Calculated properties

Crystal & Space group & Theory & Energy separation ΔE to the next valence band [eV] \\
\hline
C$_{7}$H$_{11}$N$_{3}$O$_{2}$S & P$\bar{1}$, #2 & r2SCAN+rVV10 & 0.10 \\
orthorhombic KCdF3 & Pnma & r²SCAN & 0.00 \\
Rb2ZnGeS4 & Fddd, #70 & r2SCAN+rVV10 & 0.00 \\
LaAuTe$_{2}$ & P$\bar{4}$2$_{1}$m, #113 & r2SCAN+rVV10 & 0.00 \\
C$_{6}$H$_{18}$Cl$_{3}$InO$_{3}$S$_{3}$ & P$\bar{1}$, #2 & r2SCAN+rVV10 & 0.00 \\
N$_{3}$S$_{3}$F$_{3}$ (thiazyl fluoride trimer) & R$\bar{3}$, #148 & r2SCAN+rVV10 & 0.00 \\
HgNb$_{2}$O$_{6}$ & C2/m, #12 & r²SCAN & 1.13 \\
IrBr$_{3}$ (iridium tribromide) & P$\bar{3}$1m, #162 & r2SCAN+rVV10 & 0.11 \\
BiOSe & I4/mmm, #139 & r²SCAN & 0.17 \\
NaAgIn$_{2}$S$_{4}$ & I$\bar{4}$, #82 & r2SCAN+rVV10 & 0.18 \\
Cu$_{15}$Nb$_{2}$V$_{3}$S$_{20}$ & P$\bar{4}$2m, #111 & r²SCAN & 0.01 \\
KAuCO$_{3}$ & Ibca, #73 & r²SCAN & 0.00 \\
KIn(CO$_{3}$)$_{2}$ & R$\bar{3}$, #148 & r²SCAN & 0.02 \\
KAlS$_{2}$ & C2/c, #15 & r2SCAN+rVV10 & 0.34 \\
Ba$_{2}$SbAt & R$\bar{3}$m, #166 & r2SCAN+rVV10 & 0.00 \\
Ba$_{2}$Cd$_{2}$As$_{3}$ & C2/m, #12 & r2SCAN+rVV10 & 0.39 \\
LiLa$_{4}$AgO$_{8}$ & Cmmm, #65 & r²SCAN & 0.00 \\
KNaPtH$_{6}$ & P312, #149 & r²SCAN & 0.00 \\
Cs$_{2}$UAs$_{2}$O$_{9}$ & Pmmn, #59 & r²SCAN & 0.00 \\
SrY$_{2}$TiN$_{4}$ & Cmcm, #63 & r²SCAN & 0.35 \\
CsC$_{2}$N$_{7}$O$_{6}$ & P$\bar{1}$, #2 & r²SCAN & 0.01 \\
Sr$_{2}$BiAlS$_{5}$ & Cmc2$_{1}$, #36 & r²SCAN & 0.06 \\
Rb$_{2}$BaCd$_{2}$Se$_{4}$ & C2/m, #12 & r2SCAN+rVV10 & 0.07 \\
Tl$_{6}$SCl$_{4}$ & P4/mnc, #128 & r2SCAN+rVV10 & 0.38 \\